DFT results

Formula & Space group & System & Theory & Remark & Result \\
\hline
Ta3Ge (tantalum germanide) & I-4 & r2SCAN-relaxed structure & PBEsol + Boltzmann transport with a constant mean free path & the same calculation in r2SCAN missed its lab check & apparent carrier concentration from the magnitude of the mean Hall coefficient at 295 K 0.610 ×10²² cm⁻³; μ_H/λ at 295 K (mean free path λ in nm) 2.97 cm2/V·s \\
the gas-phase reaction TaF4(SMe) → TaF4 + SMe & - & - & ωB97M-V//PBE0-D3(BJ) & not checked against measurements & BDE at 298 K 307.1 kJ mol⁻¹; Gibbs free energy of reaction at 298 K and 1 bar 258 kJ mol⁻¹; Gibbs free energy of reaction at 500 K and 1 bar 223 kJ mol⁻¹; Gibbs free energy of reaction at 700 K and 1 bar 188 kJ mol⁻¹ \\
reaction Ru(cymene)(chd)(g) + 16 (CH3)2NNH2(g) → Ru(s) + 16 CH3NCH2(g) + 16 HCN(g) + 27 H2(g) & - & chd: 1,3-cyclohexadiene, cymene: p-cymene & CCSD(T) with measured sublimation enthalpies & - & ΔH_rxn(298 K) 20.09 eV \\
near-interfacial V_O in an amorphous HfO2/InGaZnO4 bilayer, both layers amorphous & - & 1.0 Å into the a-InGaZnO4 from interface 1 & DFT (r2SCAN) & one site in one model; one charge is only metastable; the glass itself may hold the carrier; the same calculation in HSE06 missed its lab check & thermodynamic transition level ε(+1/0) relative to the valence band maximum of amorphous InGaZnO4 1.66 eV \\
reaction OsO(g) → Os(g) + O(g) & - & - & r2SCAN-D4//ωB97X-D3(BJ) & not checked against measurements; a ground state's spin is unsure; lacks the spin-orbit correction & 0 K bond dissociation energy 5.59 eV \\
pristine RuAl (110) facet & - & C atom (in C5MoO5; bonded to O and Mo, and to 2 Ru and Al of the surface) of reacted Mo(CO)6 (split into C5MoO5 (on Al and Ru) and CO (on Al and Ru)), adsorbed at a surface density of 1.00 × 10¹⁴ per cm² & r2SCAN ΔSCF on r2SCAN+rVV10 geometries & its lab check passed, but had no case like this; other products may be lower & C 1s BE (vs. E_F, one-point calibration to experiment) 285.01 eV \\
cleavage of the SiFCl2–F bond in gas-phase SiF2Cl2 & - & - & PBE0-D3(BJ)//ωB97X-D3(BJ) & not checked against measurements & 0 K bond dissociation energy 6.48 eV \\
tetragonal (P42/nmc) Hf0.5Zr0.5O2 with N on 1.56% of the anion sites and F on 1.56% of the anion sites & - & σ = 0, single SQS configuration, Hf16Zr16O62NF & DFT-PBEsol & not checked against measurements & min(a_pc, b_pc, c_pc) 5.064 Å; intermediate-length cell edge in the pseudocubic setting 5.065 Å; maximum pseudocubic lattice parameter 5.180 Å \\
N on O's site in amorphous In-Zn oxide (In:Zn = 1:2) & - & at an O site originally bonded to Zn at 1.96 Å, Zn at 2.03 Å, In at 2.06 Å, In at 2.46 Å & DD-PBE0 & a learned potential made the glass; not checked against measurements, and a related check on crystals missed; one site in one model & ΔE for filling V_O with ½N2 (q = 0 → -1, E_F = E_CBM, negative if favorable) 1.22 eV; ΔE for filling V_O with ½N2 (q = +2 → -1, E_F = E_CBM, negative if favorable) -1.31 eV \\
one added water molecule (whole or as two hydroxyls) in amorphous In-Zn oxide (In:Zn = 1:1) & - & at a site beside a void where it rests at charge 0 as two hydroxyls, with O bonded to Zn at 1.99 Å, Zn at 2.10 Å, In at 2.30 Å, and O bonded to In at 2.15 Å, In at 2.23 Å, Fermi level at the conduction band minimum, against water vapour & DD-PBE0 & a learned potential made the glass; not checked against measurements, and a related check on crystals missed; without dispersion; one site in one model & formation energy in charge state 0 -1.05 eV \\
β-Si3N4 & - & oxygen interstitial paired with the oxygen interstitial (O_i–O_i), charge 0, C1 symmetry, local vibrational mode: the 2nd highest of 2 found about its light atoms, in a phonon gap & HSE06 at r2SCAN's lattice & its lab check passed, but had no case like this; further local modes may be missing; may lie within the host's longitudinal optical band & harmonic wavenumber 770 cm-1 \\
a-InGaZnO (In:Ga:Zn = 4:2:3) & - & O atom (bonded to 3 In and 1 Zn; 3.37 Å from the defect) at an O vacancy (charge +2; the missing O was bonded to 2 In, 1 Ga and 1 Zn; nearest metals Ga at 2.0 Å, In at 2.1 Å, In at 2.5 Å, Zn at 2.6 Å and Zn at 3.2 Å) & DFT (r2SCAN) & such values missed their lab check; a learned potential made the glass & ¹⁷O quadrupolar coupling constant C_Q 2.24 MHz; asymmetry parameter of the nuclear quadrupole interaction 0.75 \\
wurtzite-type GaN with calcium substituted on 8.33% and germanium on 8.33% of the cation sites & - & σ = 0, Ga40Ca4Ge4N48 SQS (one configuration), homogeneous P reversal, wurtzite → h-BN-like → inverted wurtzite & DFT (r2SCAN) & the same calculation in r2SCAN+rVV10 missed its lab check; real films switch at far lower fields & intrinsic coercive field from the maximum slope of the switching path, forward 41.7 MV/cm; intrinsic coercive field for backward switching, from the steepest slope of the energy path 41.6 MV/cm \\
normal Si-Si bond with added hydrogen near the Si(001)/SiO2 interface in model 2 & - & depth in Si = 1.9 Å, relative to interface 1 & DFT (r2SCAN) & one site in one model; not checked against measurements & passivation reaction energy referenced to molecular H2 (E_F at Si mid-gap, negative = exothermic) 0.72 eV \\
elementary step CCHCHC(C)O* + * → CCHCHCC* + O* on Rh(211) & - & - & harmonic transition-state theory on RPBE//rev-vdW-DF2 & - & base-10 logarithm of the forward reaction rate constant in s⁻¹ at 200 °C -1.9; base-10 logarithm of the forward reaction rate constant in s⁻¹ at 300 °C 0.8; base-10 logarithm of the forward reaction rate constant in s⁻¹ at 400 °C 2.7; log10 of the reverse rate constant in s⁻¹ at 300 °C, per site at unit coverages 0.9 \\
Mo substituting for Si at the metastable form of the coincidence interface of tetragonal MoSi2(110) with O-terminated α-quartz SiO2(0001) & - & most stable site, one antisite atom per 1.59 nm², matched at 9:7 surface cells, rotated by 19°, SiO2 strained by 4.4% and 4% & DFT (r2SCAN) & an idealized interface, with no sites tried inside the SiO2; the partner has distorted; the clean interface may be only metastable; the host has moments that may be an artifact & shortest Mo-Si bond length at the antisite atom 2.39 Å; minimum Mo-Mo interatomic distance measured from the antisite atom 2.64 Å; Bader partial charge of the Mo antisite defect atom 0.37 e; Hirshfeld-partitioned magnetic moment of the antisite Mo 0.00 μ_B; Voronoi cell volume of the Mo antisite atom 16.8 Å3 \\
wurtzite GaN & P63mc & ruthenium interstitial (Ru_i), minimum-energy configuration at every charge state & hybrid DFT (HSE06) & the spin is unsure; not checked against measurements & lowest principal value of the force dipole tensor at defect charge q = 0 (positive when it dilates the crystal) 23.1 eV; intermediate eigenvalue of the elastic dipole tensor in charge state 0 (positive for lattice expansion) 23.5 eV; highest principal component of the elastic dipole tensor, P_max (charge state 0, positive for expansion of the host) 31.7 eV \\
the reaction CH3NH2* → CH3* + NH2* on Ni-terminated δ-Ni2Si(100) (axes b < a < c) & - & - & r2SCAN+rVV10//rev-vdW-DF2 & not checked against measurements & reaction energy for separately adsorbed reactants and products -0.30 eV \\
trimethylsilylated α-cristobalite SiO2(101) (2.4 OSiMe3/nm², 2.4 OH/nm²) & - & surface Si atom (bonded to O and 2 C, and to F of the adsorbate; 1.4 Å below the adsorbate-free surface's top heavy atom) beside reacted SiF4 (split into CH3F3Si (with CH3 from the slab, with no bond to the surface) and F (on Si)), adsorbed at a surface density of 0.61 × 10¹⁴ per cm² & r2SCAN on r2SCAN+rVV10 geometries & one of several forms of this termination; other products may be lower & ground-state Bader charge of Si 3.02 e; QTAIM charge of Si in the presence of the core hole, including the hole's charge 2.59 e \\
silicon–lead neutral-atom pair in isolation & - & lowest-energy state found, with respect to the isolated atoms & scalar-relativistic Hartree-Fock & not checked against measurements; lacks spin-orbit coupling, which matters here & interaction energy at a separation of 1.6 Å 12.53 eV; interaction energy at a separation of 1.8 Å 5.487 eV; interaction energy at a separation of 2 Å 1.649 eV; interaction energy at a separation of 2.2 Å -0.016 eV \\
bare Mo(110) surface & - & F atom (bonded to C; F-C 1.38 Å; one of 3 alike) of intact adsorbed hexafluoroacetylacetone (enol), adsorbed at a surface density of 0.89 × 10¹⁴ per cm² & RPBE ΔSCF on r2SCAN+rVV10 geometries & not checked against measurements & core-level F 1s binding-energy shift (relative to F bonded to C in gaseous Hhfac, 1.34 Å from its heavy neighbour, after adding the adsorbate-free surface's work function) -2.42 eV \\
amorphous Ga-Zn oxide (Ga:Zn = 2:1) & - & O atom (bonded to 2 Ga; to 2 Ga and 1 Zn without the defect; 2.49 Å from the defect) at an O vacancy holding two H (charge +2; as one H on metal and a hydroxyl; the missing O was bonded to 3 Ga; nearest metals Ga at 1.6 Å, Ga at 2.0 Å, Ga at 2.7 Å, Ga at 3.4 Å and Ga at 3.4 Å) & HSE06 on r2SCAN geometries & such values missed their lab check; a learned potential made the glass; includes a lasting rearrangement of the glass & ¹⁷O quadrupolar coupling constant C_Q -6.30 MHz \\
amorphous InGaZnO4 quenched at 3 K/ps & - & Zn atom (bonded to 4 O; 3.16 Å from the defect) at an O vacancy (charge 0; the missing O was bonded to 2 In and 1 Ga; nearest metals Ga at 1.5 Å, In at 1.8 Å, In at 2.4 Å, Zn at 3.2 Å and Zn at 3.2 Å) & DFT (r2SCAN) & such values missed their lab check; a learned potential made the glass & ⁶⁷Zn quadrupole coupling C_Q (eQV_zz/h) 20.3 MHz; asymmetry parameter of the nuclear quadrupole interaction 0.57 \\
hydroxylated (0001) surface of hexagonal La2O3 with 10.0 OH groups per nm² & - & Si atom (in C3H9Si; bonded to 3 C, and to O of the surface) of the adsorbed product of the step O-H* + SiMe3(NMe2) → O-SiMe3* + HNMe2, adsorbed at a surface density of 0.83 × 10¹⁴ per cm² & PBEsol ΔSCF on r2SCAN+rVV10 geometries & its lab check passed, but had no case like this; one of several forms of this termination; the surface is metastable, as it has a lower form; the product may have lower forms; a little less sure, as it converged slowly & BE(Si 2p3/2) relative to E_vac of the surface prior to adsorption (single-line experimental calibration) 104.43 eV \\
antimony substituted for silicon at the (103)[010] symmetrical tilt grain boundary in C11b-structured WSi2 & - & Γ = 1/1.00 atoms/nm² & RPBE & not checked against measurements & Rice-Wang change in cleavage work per impurity atom (negative when embrittling), impurity at its minimum-energy site on either cleaved surface -2.29 eV \\
Cu & Fm-3m & vacancy-mediated germanium diffusion on the copper sublattice, path: the lowest for long-range travel & RPBE & - & migration barrier E_m 0.69 eV \\
amorphous Ga2O3 & - & Ga atom (bonded to 5 O; 3.97 Å from the defect) at an O vacancy holding two H (charge 0; as two H on metals; the missing O was bonded to 4 Ga; nearest metals Ga at 1.8 Å, Ga at 2.1 Å, Ga at 2.2 Å, Ga at 2.3 Å and Ga at 3.2 Å) & DFT (r2SCAN) & not checked against measurements; a learned potential made the glass; with the core hole its sign may differ & initial-state Ga 1s core-level binding energy shift relative to the Ga average in the defect-free film -0.07 eV; initial-state Ga 1s core-level binding energy shift relative to the same atom in the defect-free structure 0.14 eV \\
intermetallic RuTi & Pm-3m & vacancy-mediated cobalt diffusion, occupying the Ti lattice site, associated with a missing Ti atom & DFT (r2SCAN) & - & net atomic charge of Co from Bader analysis, lowest-energy state 0.15 e; magnetic moment of the cobalt atom in the minimum-energy configuration 2.18 μ_B; ΔV_rel (ground state) -9.6 Å3; shortest Co-Ru distance in the lowest-energy state 2.65 Å; shortest Co-Ti distance in the lowest-energy state 2.96 Å \\
amorphous SiC:H with a hydrogen content of 42 at.% (simulation cell Si40C44H60) & - & reaction Si-C + H2 → Si-H + H-C of one molecule with one Si-C bond, at a representative 1.89 Å Si–C bond, with the attacked Si coordinated by 4 C, and the leaving C by 2 H and 2 Si at 105°, 107° and 115° to that bond & r2SCAN+rVV10 & barely checked against measurements; the glass is a bond-switching model; probably about 0.2 eV too low, to judge by coupled cluster on molecules; the highest of 2 saddles & reaction barrier measured from the free molecule and the empty glass 2.97 eV; activation energy relative to the molecule's lowest-energy state next to the bond 3.01 eV \\
gas-phase dissociation Fe(CO)3(NCMe) → Fe(CO)3 + MeCN & - & NCMe: acetonitrile & B2GP-PLYP-D3(BJ)//ωB97X-D3(BJ) & not checked against measurements; spin-contaminated & 0 K bond dissociation energy 0.89 eV \\
the gas-phase reaction [Pb(OMe)2]2 → 2 Pb(OMe)2 & - & - & a collision-limit estimate on CCSD(T)//PBE0-D3(BJ) & not checked against measurements & log10 of an upper bound on the high-pressure rate constant in s⁻¹ at 200 °C 0.0; log10 of an upper bound on the high-pressure rate constant in s⁻¹ at 300 °C 3.4; log10 of an upper bound on the high-pressure rate constant in s⁻¹ at 400 °C 5.8 \\
OH-terminated amorphous HfO2 (6.7 OH nm⁻²) & - & reaction O-H* + HfI4 → O-HfI3* + HI at a full inhibitor layer of bis(dimethylamino)dimethylsilane (bound by SiMe2(NMe2)2 + H* → SiC4H12N* + C2H7N; 1.7 per nm²), less one molecule per cell,, surface cell area 1.19 nm² & ωB97M-V//r2SCAN+rVV10 & not checked against measurements; from a constrained structure, not a true saddle; one patch of a glass that a learned potential made; the top may be a constrained point on the way into the layer & ΔE_TS (vs. separated reactants) -1.40 eV; increase in TS energy caused by the inhibitor, relative to the uninhibited surface, each at its best site 0.85 eV \\